Simulation summary

According to MACE-MPA-0 (machine-learned potential), a neutral Zn vacancy in Mg2ZnO3 (Ama2) (24-atom cell, from the pure elements) has a ΔEf of 4.43 eV. At the r2SCAN meta-GGA level, H_{i}^{0} in Ca-Mg-Au-Al compound Ca2MgAu3Al4 (P-4m2) (30-atom cell, from the pure elements) shows a ΔEf of -0.23 eV.